First-principles data

- bare (10-10)-oriented β-Si3N4 surface, surface Si atom (bonded to 3 N, and to N of the adsorbate; 0.4 Å above the adsorbate-free surface's top heavy atom) beside reacted aniline (split into C6H6N (on Si) and H (on N)), coverage 0.76 × 10¹⁴ cm⁻²: r2SCAN on r2SCAN+rVV10 geometries (remark: other products may be lower) ground-state Bader charge of Si 3.09 e, Q_Bader of Si (final state, incl. core-hole charge) 3.09 e
- low quartz (silicon(IV) oxide), complex of substitutional Hf on the Si site and substitutional S on the O site, q = 0: DFT (r2SCAN) net atomic charge from Bader analysis for one Si atom 3.5 Å from the center of the defect 3.22 e, net atomic charge from Bader analysis for one O atom 3.5 Å from the center of the defect -1.61 e, avg. Bader charge (2 O sites, 3.8 Å from defect center) -1.62 e, net atomic charge from Bader analysis for one Si atom 3.8 Å from the center of the defect 3.23 e, net atomic charge from Bader analysis for one Si atom 3.9 Å from the center of the defect 3.22 e, avg. Bader charge (2 O sites, 3.9 Å from defect center) -1.62 e
- hydroxylated monoclinic (-111) HfO2 with surface densities of 2.3 × 10¹⁴ cm⁻² terminal OH, 2.3 × 10¹⁴ cm⁻² bridging OH and 2.3 × 10¹⁴ cm⁻² H2O, Si atom (in C4H13N2Si; bonded to H and 2 N, and to O of the surface) of the adsorbed product of the step O-H* + SiH(NMe2)3 → O-SiH(NMe2)2* + HNMe2, coverage 0.76 × 10¹⁴ cm⁻²: r2SCAN on r2SCAN+rVV10 geometries (remark: the product may have lower forms) ground-state Bader charge of Si 3.00 e, Q_Bader of Si (final state, incl. core-hole charge) 2.80 e, Bader electrons gained by the adsorbate upon core-hole creation (overestimates the charge transfer) 0.29
- h-BN in P63/mmc, Si on B's site next to a vacancy of B, at the measured lattice, charge 0, atom: Si with 3 N at 1.78 to 1.85 Å and 1 B at 2.00 Å, part of the defect: DFT (r2SCAN) ground-state Bader charge of Si 2.53 e
- 4H-SiC in P63mc, Al on Si's site next to B on C's site, 4H polytype, charge 0, on the C site with 4 Si at 1.89 Å and the Si site with 4 C at 1.89 to 1.90 Å, atom: Si with 3 C at 1.87 to 1.93 Å and 1 B at 1.93 Å, 1.9 Å from the defect: DFT (r2SCAN) ground-state Bader charge of Si 2.57 e, change in Si Bader charge relative to the perfect crystal -0.16 e
- monoclinic HfO2(010) with platinum(111) top and bottom electrodes, added Si atom (bonded to 5 O at 1.68 to 1.79 Å; 3.2 Å into the monoclinic HfO2(010) from the electrode's outer plane) at Si on Hf's site (3.2 Å into the monoclinic HfO2(010) from the electrode's outer plane) in a stack: DFT (r2SCAN) (remark: one small model of the interface; atoms move off their sites) ground-state Bader charge of Si 3.32 e, number of electrons gained by the core-ionized atom in bands within ~1 eV of EF 0.00
- Si on Ta's site in amorphous Ni50Ta50, mean over sites: DFT (r2SCAN) (remark: a learned potential made the glass) QB(Si) -0.51 e, volume enclosed by the zero-flux surfaces around Si 15.4 Å3, Si magmom 0 Bohr magnetons, separation of the silicon atom from its closest neighbor 2.29 Å
- zircon-type ZrSiO4, complex of substitutional P on the Si site and a Zr vacancy, q = -3: DFT (r2SCAN) net atomic charge from Bader analysis for one Si atom 4.5 Å from the center of the defect 3.19 e, net atomic charge from Bader analysis for one Zr atom 4.5 Å from the center of the defect 2.73 e, avg. Bader charge (2 O sites, 4.6 Å from defect center) -1.49 e
- a-SiO2 between two Ru(0001) contacts (1.1 extra O/nm²), Si atom (bonded to 3 O at 1.61 to 1.67 Å and 1 Si at 2.51 Å; 1.2 Å from the defect's centre; 3.5 Å into the amorphous SiO2 from the electrode's outer plane) at an O vacancy (3.8 Å into the amorphous SiO2 from the electrode's outer plane) in a stack: DFT (r2SCAN) (remark: one small model of the interface) ground-state Bader charge of Si 2.61 e, number of electrons gained by the core-ionized atom in bands within ~1 eV of EF 0.01
- cubic gallium monophosphide, substitutional Si on the P site, charge -1, atom: Si with 4 Ga at 2.35 Å, part of the defect: DFT (r2SCAN) ground-state Bader charge of Si -0.08 e
- uncovered (100) face of Si0.5Ge0.5, reconstructed into asymmetric dimers with primitive (2×2) periodicity, surface Si atom (bonded to Si and 2 Ge, and to Cl of the adsorbate; 0.6 Å below the adsorbate-free surface's top heavy atom) beside intact adsorbed AlMe2Cl, coverage 0.82 × 10¹⁴ cm⁻²: r2SCAN on r2SCAN+rVV10 geometries (remark: one random arrangement of the alloy; at best metastable, as a reacted form is lower) ground-state Bader charge of Si 0.44 e, Q_Bader of Si (final state, incl. core-hole charge) -0.32 e
- Ni-site Si in amorphous Ni60Nb40, average over sites: DFT (r2SCAN) (remark: a learned potential made the glass) QB(Si) -0.44 e, volume enclosed by the zero-flux surfaces around Si 14.4 Å3, Si magmom 0 Bohr magnetons, separation of the silicon atom from its closest neighbor 2.23 Å
- clean Ir(111) surface, Si atom (in a molecule with no bond to the surface; bonded to 3 H and N) of intact adsorbed SiH3(NiPr2), coverage 0.98 × 10¹⁴ cm⁻²: r2SCAN on r2SCAN+rVV10 geometries (remark: at best metastable, as a reacted form is lower) ground-state Bader charge of Si 2.73 e
- bare Si(111), with adatoms and rest atoms (2×2), surface Si atom (bonded to 2 Si, and to O of the adsorbate; 0.3 Å above the adsorbate-free surface's top heavy atom) beside intact adsorbed acetic acid, coverage 0.65 per nm²: r2SCAN on r2SCAN+rVV10 geometries (remark: the real surface's full reconstruction is left out; at best metastable, as a reacted form is lower; a bond of the surface opens) ground-state Bader charge of Si 0.88 e, Q_Bader of Si (final state, incl. core-hole charge) 0.26 e
- AlN(0001) slab with three F adatoms per four first-layer Al atoms, Si atom (bonded to 3 C and Cl) of intact adsorbed SiMe3Cl, coverage 1.00 × 10¹⁴ cm⁻²: r2SCAN on r2SCAN+rVV10 geometries (remark: the slab has an unscreened polarization field; at best metastable, as a reacted form is lower; a bond of the surface opens) ground-state Bader charge of Si 2.79 e, Q_Bader of Si (final state, incl. core-hole charge) 1.80 e, Bader electrons gained by the adsorbate upon core-hole creation (overestimates the charge transfer) 0.16
- OH-terminated m-ZrO2(001) (7.5 bridging OH nm⁻²), Si atom (in C3H9Si; bonded to 3 C, and to O of the surface) of reacted SiMe3Cl (split into C3H9Si (on O) and Cl (on Zr)), coverage 0.93 × 10¹⁴ cm⁻²: r2SCAN on r2SCAN+rVV10 geometries (remark: other products may be lower) ground-state Bader charge of Si 2.88 e, Q_Bader of Si (final state, incl. core-hole charge) 2.11 e, Bader electrons gained by the adsorbate upon core-hole creation (overestimates the charge transfer) 0.27
- hydroxylated α-Al2O3(0001), with 15.3 bridging OH per nm², Si atom (in a molecule with no bond to the surface; bonded to N and 3 C) of intact adsorbed SiMe3(NMe2), coverage 0.73 per nm²: r2SCAN on r2SCAN+rVV10 geometries ground-state Bader charge of Si 2.86 e, Q_Bader of Si (final state, incl. core-hole charge) 2.09 e, Bader electrons gained by the adsorbate upon core-hole creation (overestimates the charge transfer) 0.06
- bare CoSi2(111), ending in a Si-Co-Si trilayer, surface Si atom (bonded to 3 Co and 3 Si, and to Cl of the adsorbate; level with the adsorbate-free surface's top heavy atom) beside intact adsorbed WCl5, coverage 0.91 per nm²: r2SCAN on r2SCAN+rVV10 geometries (remark: may be in another magnetic state; at best metastable, as a reacted form is lower) ground-state Bader charge of Si 0.95 e, Q_Bader of Si (final state, incl. core-hole charge) 0.01 e
- bare NiSi(010), in the setting Pnma, whose b is the shortest axis, surface Si atom (bonded to 4 Ni and Si, and to Zn of the adsorbate; 0.1 Å below the adsorbate-free surface's top heavy atom) beside intact adsorbed ZnEt2, coverage 0.44 per nm²: r2SCAN on r2SCAN+rVV10 geometries (remark: the thin slab distorts; the surface is metastable, as it has a lower form; at best metastable, as a reacted form is lower) ground-state Bader charge of Si 0.34 e, Q_Bader of Si (final state, incl. core-hole charge) -0.45 e
- clean Rh(111) surface, Si atom (in SiH; bonded to H, and to 3 Rh of the surface) of reacted SiH2 (split into SiH (on Rh) and H (on Rh)), coverage 1.01 × 10¹⁴ cm⁻²: r2SCAN on r2SCAN+rVV10 geometries (remark: other products may be lower) ground-state Bader charge of Si 1.62 e, Q_Bader of Si (final state, incl. core-hole charge) 0.43 e, Bader electrons gained by the adsorbate upon core-hole creation (overestimates the charge transfer) 1.86
- clean Ta(110) surface, Si atom (bonded to N and 3 C; one of 2 alike) of intact adsorbed SiMe3(NHSiMe3), coverage 0.81 × 10¹⁴ cm⁻²: r2SCAN on r2SCAN+rVV10 geometries ground-state Bader charge of Si 2.83 e, Q_Bader of Si (final state, incl. core-hole charge) 2.02 e, Bader electrons gained by the adsorbate upon core-hole creation (overestimates the charge transfer) 0.44, initial-state Si 2p3/2 CLS range over like atoms (max − min) 0.05 eV
- HfN in Fm-3m, added Si atom, having taken the site of one N, which it pushed off: DFT (r2SCAN) net Bader charge of silicon -0.70 e, μ(Si) 0 Bohr magnetons, relaxation volume ΔV_rel 22.7 Å3, d_min(Si-N) 1.71 Å
- bare In0.5Ga0.5As(110), Si atom (in Cl5Si2; bonded to 3 Cl and Si) of reacted Si2Cl6 (split into Cl5Si2 (on As) and Cl (on Ga)), coverage 0.69 per nm²: r2SCAN on r2SCAN+rVV10 geometries (remark: the alloy is an ordered stand-in; other products may be lower) ground-state Bader charge of Si 2.05 e, Q_Bader of Si (final state, incl. core-hole charge) 1.36 e, Bader electrons gained by the adsorbate upon core-hole creation (overestimates the charge transfer) 0.41
- clean Ge(100)-p(2×2) with buckled dimers, Si atom (bonded to 4 O) of intact adsorbed Si(OEt)4, coverage 0.78 × 10¹⁴ cm⁻²: r2SCAN on r2SCAN+rVV10 geometries ground-state Bader charge of Si 3.19 e, Q_Bader of Si (final state, incl. core-hole charge) 3.40 e, Bader electrons gained by the adsorbate upon core-hole creation (overestimates the charge transfer) 0.15